{"compound": "α-cristobalite SiO2(101) with a single-silanol density of 4.9 nm⁻²", "system": "band of the O-H stretch of weakly hydrogen-bonded OH bonded to Hf (one mode per cell) at the reacting site before the step O-Hf(C5H5)(OH)2* + H2O → O-Hf(OH)3* + CpH (earlier: HfCp(NMe2)3 binds at O-H and loses NMe2 as HNMe2, then H2O replaces the grafted group's NMe2 with OH, releasing HNMe2 (twice)), in-plane cell area of 1.6 nm²", "method": "rev-vdW-DF2", "⟨d⟩ of the stretching bonds [Å]": 0.979}